First-principles data

Within derived from r2SCAN and from AFQMC on cohesion (with the RPA's size correction), BeB2C2 (space group Pmc21) is found to have an AFQMC cohesive energy density of 0.789 eV/Å³.
SrZr2As3 (space group P-3m1) was studied in SCAN, where its volumetric mass density equals 5.94 g/cm³ and its density of states at the Fermi energy equals 0.33 per eV per atom.
Mo2CrF9 (space group Cmcm) was studied in r2SCAN+U, where its bulk modulus equals 33 GPa.
Co4YLaB4 (space group P4/mmm) was studied in DFT (r2SCAN), where its volume per atom equals 12 A^3/atom.